Simulation summary

Crystal & System & Functional & Remark & Passivation reaction energy relative to F$_2$ molecules, with the Fermi level at Si$_{0.5}$Ge$_{0.5}$ midgap (negative if exothermic) [eV] & ΔE$_{pass}$ for HF → 1/2 H$_2$ passivation (exothermic < 0), E$_F$ at midgap of Si$_{0.5}$Ge$_{0.5}$ [eV] \\
\hline
Si dangling bond (backed by two Si and one Ge) with added F near the interface of HfO2/SiO2 on Si0.5Ge0.5(001) strained to Si & Si$_{0.5}$Ge$_{0.5}$ side of interface 4, the lower (001) face of Si$_{0.5}$Ge$_{0.5}$ against SiO$_2$, 0.6 Å in & r2SCAN meta-GGA & one site in one model; the site was built around H, so may be tight; a lower structure may be missing; not checked against measurements & -4.53 & -1.72 \\